With PBEsol on HSE06 geometries, we obtain for the zinc-antimony pair (Zn$_{Si}$–Sb$_{Si}$) in diamond cubic Si (Fd$\bar{3}$m) (charge 0, spin 1/2, about Cs symmetry, nucleus: Si with 4 Si at 2.36 to 2.37 Å, 3.81 Å from the atom with the most spin, mean of 2 alike) (remark: probably depends on the cell's size) a net spin on the atom (in its Voronoi cell) of 0.024 electrons.